{"compound": "Ba2GaGePt6", "space_group": "R-3m", "system": "neutral Ba vacancy, 30 atoms per supercell, pure elements as reference", "method": "DFT (PBEsol)", "defect formation energy [eV]": 4.12}
{"compound": "Pd8Pt", "space_group": "I4/mmm", "system": "neutral B interstitial, Pd-rich limit, 27-atom supercell", "method": "hybrid DFT (HSE06)", "remark": "doubtful: it includes the strain energy of another functional's geometry", "defect formation energy [eV]": -1.74}